## orthorhombic VCo$_3$Pd$_2$ [Pmmm], double counting: fixed, bands: pbesol, kelvin: 600
PBEsol+DMFT at 600 K with a fixed double counting, paramagnetic results
DMFT-calculated electronic gap of the paramagnet: 0.0 eV
ratio of the DMFT effective mass to the band mass: 2.92
Sommerfeld coefficient γ per formula unit from DMFT: 97.5 mJ/(mol K²)
largest dynamically screened local magnetic moment along a single axis in the paramagnetic phase (DMFT): 1.20 μB
largest DMFT instantaneous on-site magnetic moment (z component): 2.06 μB

## tetragonal Ca$_{38}$Mn$_7$Bi$_{15}$N$_{15}$ [P4/mmm]
r2SCAN+rVV10 results
bulk modulus B: 63 GPa

## WRe3C2 [P63/mmc]
r²SCAN results
formation energy from the elements: -0.06 eV/atom

## cubic Hf$_2$Ir$_6$B [Fm-3m]
r²SCAN results
volume per atom: 14.5 A^3/atom

## rhombohedral Li$_8$RhS$_6$ [R-3]
r²SCAN results
volume per atom: 15.4 A^3/atom

## monoclinic Zr$_2$MnCoSi$_2$ [P2$_1$/m]
r²SCAN results
max. atomic moment: 3.24 μB
J$_s$: 0.00 T
absolute DOS spin polarization at E$_F$: 0.00 %
energy of the lowest non-ferromagnetic order relative to the ferromagnetic state: -29 meV per magnetic atom

## orthorhombic Sr$_3$VO$_6$ [Cmc2$_1$]
HSE06 results
calculated min. direct gap: 2.32 eV

## BaCoN [Cmcm]
PBEsol results
magnetic moment per atom: 0.00 μ_B/atom